Compound & Symmetry & System & Method & Remark & Result \\
\hline
CdCN$_2$ & R$\bar{3}$m & (11$\bar{2}$0)-plane biaxial strain: +1.6%, cell clamped out of plane & TM & - & E(ε) − E(0) 5.166 meV/atom; average in-plane normal stress (+ tensile, − compressive) 4.080 GPa \\
Sr$_2$ZnO$_3$ & Pnma & biaxially strained by -1% in the (100) plane & rigid-ion Morse (force field) & - & E(ε) − E(0) 1.190 meV/atom; average in-plane normal stress (+ tensile, − compressive) -1.310 GPa \\
tetragonal YC$_2$ & - & biaxially strained by -2% in the (001) plane & PET-OMat-S (machine-learned potential) & - & E(ε) − E(0) 8.944 meV/atom; average in-plane normal stress (+ tensile, − compressive) -5.451 GPa \\
hexagonal BN & - & uniaxial strain ∥ [1$\bar{1}$00]: +3.6%, transverse dimensions constant & LDA & - & E(ε) − E(0) 30.93 meV/atom; uniaxial stress (tension positive) 31.64 GPa \\
Li$_7$TaO$_6$ & R3 & biaxially strained by -0.75% in the (11$\bar{2}$0) plane & r²SCAN+SOC & - & E(ε) − E(0) 0.643 meV/atom; average in-plane normal stress (+ tensile, − compressive) -1.509 GPa \\
Mg$_2$CdZnO$_4$ & P$\bar{4}$m2 & uniaxial strain ∥ [001]: +0.5% & optPBE-vdW & - & E(ε) − E(0) 0.038 meV/atom; uniaxial stress (tension positive) 0.238 GPa \\
Mg$_2$Zn$_3$O$_5$ & I$\bar{4}$m2 & biaxially strained by -3% in the (001) plane & PET-OMat-S+D3(BJ) (machine-learned potential) & - & E(ε) − E(0) 7.993 meV/atom; average in-plane normal stress (+ tensile, − compressive) -3.669 GPa \\
Cd$_3$HgTe$_4$ & R3m & uniaxial strain ∥ [1$\bar{1}$00]: +2.25% & Stillinger-Weber (force field) & - & E(ε) − E(0) 2.670 meV/atom; uniaxial stress (tension positive) 1.132 GPa \\
MgAgSe$_2$O$_6$ & C2/m & uniaxial strain ∥ [100]: +2.4% & SevenNet-l3i5 (machine-learned potential) & - & E(ε) − E(0) 0.807 meV/atom; uniaxial stress (tension positive) 0.674 GPa \\
SbSO & I4/mmm & uniaxial strain ∥ [110]: +1% & HSE & - & E(ε) − E(0) 1.083 meV/atom; uniaxial stress (tension positive) 1.988 GPa \\
cubic AlP & - & applied [110]–[001] shear of +4.5% & TM & - & E(ε) − E(0) 7.897 meV/atom; shear stress 2.780 GPa \\
Hg$_4$SiGe$_3$Te$_4$ & P3m1 & (0001)-plane biaxial strain: -2.25%, cell clamped out of plane & r²SCAN+SOC & doubtful & E(ε) − E(0) 3.328 meV/atom \\
RuCoNiAl$_3$ & P4mm & biaxially strained by +2% in the (001) plane & r²SCAN & - & E(ε) − E(0) 10.53 meV/atom; average in-plane normal stress (+ tensile, − compressive) 6.755 GPa \\
Ti$_6$Nb$_3$NiPd$_2$ & Cmmm & applied [100]–[001] shear of +1.12% & PET-OMat-S (machine-learned potential) & - & E(ε) − E(0) 0.362 meV/atom; shear stress 0.622 GPa \\
CsRbCd$_2$P$_2$ & P4mm & biaxially strained by -0.8% in the (001) plane & LDA & - & E(ε) − E(0) 0.804 meV/atom; average in-plane normal stress (+ tensile, − compressive) -0.566 GPa \\
MoPd3 & R-3m & +4.5% shear strain between [1-100] and [11-20] & SevenNet-l3i5 (machine-learned potential) & - & E(ε) − E(0) 5.882 meV/atom; shear stress 2.733 GPa \\
alpha-quartz GeO$_2$ & P3$_1$21 & uniaxial strain ∥ [1$\bar{1}$00]: -0.8% & GGA-PBEsol & - & E(ε) − E(0) 0.125 meV/atom; uniaxial stress (tension positive) -0.367 GPa \\
Y$_6$MoO$_{12}$ & R$\bar{3}$ & uniaxial strain ∥ [11$\bar{2}$0]: -3% & PET-MAD-S 1.6 (machine-learned potential) & - & E(ε) − E(0) 6.616 meV/atom; uniaxial stress (tension positive) -5.238 GPa \\
NbAs & I4$_1$md & applied [100]–[001] shear of +3.6% & GGA-PBEsol & - & E(ε) − E(0) 5.642 meV/atom; shear stress 3.218 GPa \\
ZrGeO$_4$ & Cmmm & uniaxial strain ∥ [100]: -0.75% & rigid-ion Morse (force field) & - & E(ε) − E(0) 0.706 meV/atom; uniaxial stress (tension positive) -2.730 GPa \\
AlPS$_4$ & I$\bar{4}$ & (001)-plane biaxial strain: +1.5%, cell clamped out of plane & OFR2 & - & E(ε) − E(0) 1.187 meV/atom; average in-plane normal stress (+ tensile, − compressive) 0.727 GPa \\
gupeiite (Fe$_3$Si) & - & uniaxial strain ∥ [001]: -1.6% & HISS & doubtful & E(ε) − E(0) -90.77 meV/atom; uniaxial stress (tension positive) 8.291 GPa \\
MoN$_2$ & P6$_3$/mmc & uniaxial strain ∥ [11$\bar{2}$0]: +1.2% & r²SCAN & - & E(ε) − E(0) 1.812 meV/atom; uniaxial stress (tension positive) 5.296 GPa \\
BaSrMg4Ag6 & P6/mmm & +4.5% biaxial strain in the (10-10) plane, other dimensions held & r²SCAN & doubtful & E(ε) − E(0) 30.65 meV/atom \\
hexagonal delafossite YCuO$_2$ & - & (0001)-plane biaxial strain: +1%, cell clamped out of plane & AM05 & - & E(ε) − E(0) 2.322 meV/atom; average in-plane normal stress (+ tensile, − compressive) 2.389 GPa \\
monoclinic Cu$_2$GeS$_3$ & - & uniaxial strain ∥ [001]: -0.8% & GGA-PBEsol & - & E(ε) − E(0) 0.339 meV/atom; uniaxial stress (tension positive) -0.757 GPa \\
SrGa$_4$O$_7$ & C2/c & uniaxial strain ∥ [001]: +1.6% & GGA-PBEsol & - & E(ε) − E(0) 1.542 meV/atom; uniaxial stress (tension positive) 2.192 GPa \\
Cs$_3$TeO$_4$F & P$\bar{4}$3m & biaxially strained by +3% in the (111) plane & r²SCAN+D4 & - & E(ε) − E(0) 5.771 meV/atom; average in-plane normal stress (+ tensile, − compressive) 1.118 GPa \\
HfSSe & P3m1 & (0001)-plane biaxial strain: -4.5%, cell clamped out of plane & rev-vdW-DF2 & - & E(ε) − E(0) 51.88 meV/atom; average in-plane normal stress (+ tensile, − compressive) -8.184 GPa \\
LuCoIrGe₂ & I4̄m2 & (001)-plane biaxial strain: -0.75% & PET-OMat-S (machine-learned potential) & - & E(ε) − E(0) 1.394 meV/atom; average in-plane normal stress (+ tensile, − compressive) -1.837 GPa \\
Pt2S3Te & P3m1 & +1.5% biaxial strain in the (0001) plane & BEEF-vdW & doubtful: it relaxed to a cell whose proportions differ from the given one's by over 8% & E(ε) − E(0) 4.210 meV/atom; average in-plane normal stress (+ tensile, − compressive) 1.961 GPa \\
Ge$_3$Si & Pmma & biaxially strained by -1.5% in the (010) plane & PET-MAD-S 1.6 (machine-learned potential) & - & E(ε) − E(0) 4.565 meV/atom; average in-plane normal stress (+ tensile, − compressive) -2.275 GPa \\